## Fe2Co3Pd [P4mm], on the lattice of Fe2Co3Ni
SevenNet-0 (machine-learned potential) results
remark: without LO-TO splitting
highest Γ-point phonon frequency: 289 cm⁻¹

## ordered Ba0.25Sr0.75NiSi [I4mm]
MACE-MPA-0 (machine-learned potential) results
G_Hill: 21.56 GPa
Hill-averaged Young's modulus: 54.30 GPa
highest phonon frequency at q = 0 for the cell used in the calculation: 297.0 cm⁻¹
enthalpy of mixing ΔH_mix from the P4/nmm end members BaNiSi and SrNiSi: 5.820 meV per atom
Poisson's ratio νH in the Hill approximation: 0.259
longitudinal sound velocity vl (polycrystalline): 3.889 km s⁻¹

## HfGa7 [Fm-3m]
HSE06 hybrid DFT results
DOS within ~0.2 eV of EF: 0.435 states/eV per atom

## Li4HF3 [Pm-3m]
HSE06 hybrid DFT results
bulk elastic modulus: 63 GPa